| Crystal | System | Theory | Remark | Thermodynamic charge transition level ε(+2/+1) referenced to the GaN valence band maximum [eV] | Thermodynamic charge transition level ε(+1/0) referenced to the GaN valence band maximum [eV] |
|---|---|---|---|---|---|
| O vacancy decorated with 2 H atoms in the interfacial region of SiO₂ on the polar faces of GaN | 0.7 Å inside the a-SiO₂ layer, measured from interface 1 with the Ga-face (0001) of GaN | HISS | one site in one model; a metastable level in HSE06; the same calculation in HSE06 missed its lab check | 2.92 | 1.68 |